First-principles data

We ran rVV10 on a sheet of BiSbSeTe2 (space group R-3m) (3 layers) (remark: doubtful) and found that its ionization energy is 5.09 eV. We ran DFT-PBEsol on the Cd2ZnSSe2(11-20) surface (space group P3m1) (8.3 Å film) and found that its ionization energy is 5.83 eV. We ran DFT-r2SCAN on the RbCl2F(010) surface (space group Cm) (11.5 Å film) and found that its ionization energy is 6.38 eV. We ran rev-vdW-DF2 on the NaRhS2(11-20) surface (space group P-3m1) (10.8 Å film) and found that its ionization energy is 4.78 eV. We ran GAM on a neutral C-site vacancy (site 2 of 2) in a sheet of ZnB2C8N8 (19-atom cell) (remark: doubtful) and found that its ionization energy is 8.44 eV. We ran HISS+SOC on the (010) surface of K5AuCl4 (space group C2/m) (8.9 Å film) and found that its ionization energy is 5.19 eV. We ran DFT (LDA) on a sheet of HfTiS4 (space group C2/m) (1 layer) and found that its ionization energy is 6.22 eV. When the B3N2P(100) surface (space group I-4m2) (8.3 Å film) is calculated with TASK, the ionization energy is 4.38 eV. We ran DFT-HSE06 on the CdSnBi2(110) surface (space group I-42d) (7.1 Å film) and found that its ionization energy is 4.53 eV. We ran DFT-r2SCAN on the HfVO4(010) surface (space group P21/c) (7.7 Å film) and found that its ionization energy is 5.40 eV. When the RbVCl6(010) surface (space group C2/m) (13.8 Å film) is calculated with DFT-PBEsol, the ionization energy is 7.12 eV. When the Sc2MoO6(001) surface (space group P42/mnm) (18.5 Å film) is calculated with r²SCAN+D3(BJ)-ATM, the ionization energy is 4.62 eV. When the Hg2SSe(110) surface (space group I-42d) (8.5 Å film) is calculated with DFT (LDA), the ionization energy is 5.54 eV. When the β-ZnMoO4(001) surface (9.7 Å film) is calculated with DFT (LDA), the ionization energy is 8.09 eV. We ran HSE06+D3 on a sheet of InBiS (space group C2/m) (3 layers) and found that its ionization energy is 5.07 eV. When the NaCuF3(001) surface (space group Pnma) (10.7 Å film) is calculated with r²SCAN+D4, the ionization energy is 6.46 eV. We ran DFT-PBEsol on the (101) surface of Rb2TeO2F4 (space group I4/m) (10.2 Å film) and found that its ionization energy is 6.45 eV. When a sheet of SiP (space group R-3m) (2 layers) is calculated with r²SCAN+D3(BJ), the ionization energy is 5.54 eV. We ran r²SCAN+rVV10+SOC on a sheet of Ca2PbBr6 (space group C2/m) (2 layers) and found that its ionization energy is 7.25 eV. We ran HISS+SOC on the ScAgSe2(100) surface (space group P212121) (4.0 Å film) and found that its ionization energy is 6.63 eV. When the CdSn3Se4(10-10) surface (space group R-3m) (4.8 Å film) is calculated with DFT-r2SCAN (remark: doubtful: the cells may differ in a second way, such as a distortion that only some of them made, so their differences needn't come from the stated change), the ionization energy is 4.55 eV. We ran r²SCAN+D3(BJ)-ATM on a neutral Zr vacancy in a sheet of ZrSnS4 (36-atom cell) (remark: doubtful) and found that its ionization energy is 6.63 eV. We ran HISS on a sheet of HfZrSe3Te (space group C2/m) (3 layers) and found that its ionization energy is 5.87 eV. We ran DFT-PBEsol on the LaAuS2(010) surface (space group C2/m) (6.9 Å film) and found that its ionization energy is 4.81 eV.